First-principles data

Sr2CuO3 [Immm] by r2SCAN+rVV10 -> magnetization M 0.00 μ_B/atom
Pd2Bi2Sb [R3m] by r²SCAN -> magnetization M 0.00 μ_B/atom
monoclinic BaTeO3 (barium tellurite) [C2/c, no. 15] by r²SCAN -> magnetization M 0.00 μ_B/atom
triclinic SiP2OF2 [P1, no. 1] by r2SCAN+rVV10 -> magnetization M 0.00 μ_B/atom
tetragonal Ta3Se2 [I4/mmm, no. 139] by vdW-DF3-opt2 -> magnetization M 0.00 μ_B/atom
CaSn2Bi [P4/mmm] by GGA-PBE -> magnetization M 0.00 μ_B/atom
Tc3Al [P63/mmc] by r²SCAN -> magnetization M 0.00 μ_B/atom
tetragonal TiNb3Hg [I4mm, no. 107] by r2SCAN+rVV10 -> magnetization M 0.00 μ_B/atom